DFT results

gas-phase protolysis Mo((CH3)3CN)2(N(CH3)2)2 + HI → Mo((CH3)3CN)2(N(CH3)2)I + HN(CH3)2 by ωB97X-D3(BJ) => reaction entropy at 298 K and 1 bar 17.2 J/(mol K), zero-point contribution to the reaction enthalpy 18.0 kJ/mol
exchange reaction TiH2Cl2(g) + BH3(g) → TiH3Cl(g) + BH2Cl(g) by ωB97X-D3(BJ) => reaction entropy at 298 K and 1 bar 8.7 J/(mol K), zero-point contribution to the reaction enthalpy -2.9 kJ/mol
gas-phase oxidative addition Rh(acac)(cod) + CH4 → RhH(acac)(CH3)(cod), acac: acetylacetonate, cod: 1,5-cyclooctadiene by ωB97X-D3(BJ) (remark: a species has a lower, rearranged form) => reaction entropy at 298 K and 1 bar -135.4 J/(mol K), zero-point contribution to the reaction enthalpy 4.3 kJ/mol
gas-phase protolysis Rh(MeCp)(chd) + HI → Rh(chd)I + MeCpH, MeCpH: 1-methylcyclopentadiene, chd: 1,3-cyclohexadiene by ωB97X-D3(BJ) => reaction entropy at 298 K and 1 bar 48.6 J/(mol K), zero-point contribution to the reaction enthalpy 10.1 kJ/mol